Crystal  System  Theory  Remark  Net s spin on the atom (in its PAW sphere) [electrons]  Net p spin on the atom (in its PAW sphere) [electrons]  Net d spin on the atom (in its PAW sphere) [electrons]
amorphous InGaZnO4  Zn atom (neighbours O at 1.91, 1.93, 1.96 and 2.00 Å; nearest metal Zn at 2.96 Å; 6.22 Å from the defect) at interstitial H (charge 0; as H on metal; nearest metals Zn at 1.6 Å, In at 2.0 Å, Zn at 2.5 Å, Zn at 2.7 Å and Ga at 3.0 Å)  HSE06 on r2SCAN geometries  a learned potential made the glass; the structure isn't a minimum in HSE06; this form is never the stable one in HSE06  0.000  0.000  0.001